First-principles data

The (103) face of Sc$_{3}$As$_{2}$Se (space group Immm) was studied in DFT-r2SCAN, where its electron work function equals 3.43 eV.
The (100) face of Si$_{27}$As$_{4}$ (space group I$\bar{4}$3m) was studied in DFT-r2SCAN, where its electron work function equals 4.80 eV.
The (10$\bar{1}$0) face of AlZr$_{4}$N$_{3}$ (space group P6$_{3}$/mmc) was studied in DFT-PBEsol, where its electron work function equals 3.21 eV.
The (21$\bar{3}$0) face of Pb$_{4}$Bi$_{3}$ (space group P6$_{3}$/m) was studied in r2SCAN+rVV10, where its electron work function equals 3.92 eV.
The (20$\bar{2}$1) face of Cu$_{3}$Ga (space group P6$_{3}$/mmc) was studied in DFT-r2SCAN, where its electron work function equals 4.76 eV.
Within DFT-r2SCAN, the (213) face of HfZrCu (space group P4/nmm) is found to have an electron work function of 3.69 eV.
The (11-22) surface of Nb4As3N (space group P63/mmc) was studied in DFT-r2SCAN, where its electron work function equals 4.15 eV.
Within DFT-r2SCAN, the (010) face of Sc$_{4}$HfN$_{5}$ (space group Immm) is found to have an electron work function of 2.29 eV.